Simulation summary

Crystal & Symmetry & Functional & Remark & Result \\
\hline
monoclinic BaAgN & C2/c, No. 15 & PET-OMat-S (machine-learned potential) & - & bulk modulus 47 GPa \\
monoclinic CsRbAgP & P2$_1$/m, No. 11 & MACE-MPA-0 (machine-learned potential) & without LO-TO splitting & top optical phonon 286 cm-1 \\
SnSi4 & I41/amd & PET-MAD-S 1.6 (machine-learned potential) & - & bulk modulus 75 GPa \\
trigonal Pd$_3$WSSe$_4$ & P3m1, No. 156 & r2SCAN+rVV10 & - & density 7.816 g/cm³; mean distance to the nearest neighbour 2.497 Å; lattice constant a 3.815 Å; lattice constant c 14.35 Å; mean distance from the W site to its 3 nearest neighbours 2.437 Å \\